crystal; space group; case; functional; remark; result; expt.
La2AlSi; P21/m; (100) surface, 5.8 Å film; DFT (r2SCAN); -; "mean distance to the nearest neighbour 2.852 Å; distance between the film's outermost nuclei 3.534 Å; shortest distance between two atoms 2.598 Å"; -
SrRu2GeP; I4mm; O_{i}⁰ defect, 25 atoms per supercell, pure elements as reference; r²SCAN+rVV10; -; defect formation energy -2.89 eV; -
Ti12ZnGa3 intermetallic; P4/mmm; -; DFT-PBEsol; -; density of states within about 0.4 eV of the Fermi level 1.103 states/eV per atom; -
gallium aluminum antimonide GaAlSb2; Pca2_1; (100)-oriented surface, d_slab = 15.0 Å; hybrid DFT (HSE06); doubtful: it includes the strain energy of another functional's geometry; surface energy 0.42 J/m2; -
(001)-oriented Ca8PN4 surface; F-43m; d_slab = 15.7 Å; vdW-DF-C09; -; density of states within about 0.2 eV of the Fermi level 0.217 states/eV per atom; -
(11-20)-oriented HfZrSbAs surface; P-6m2; d_slab = 7.7 Å; DFT-PBEsol; -; work function 4.11 eV; -
KAsF6 (potassium hexafluoroarsenate); C2/m; (010)-oriented surface, d_slab = 7.7 Å; r²SCAN+D4; -; surface energy 0.14 J/m2; -
ferroelectric lithium tantalate; -; Si_{O} defect, 1 in every 24 substituted; TASK; -; "calculated widest gap near the Fermi level 2.803 eV; calculated gap between filled and empty levels 0.915 eV"; undoped LiTaO3 (R3c): band gap = 4.6 eV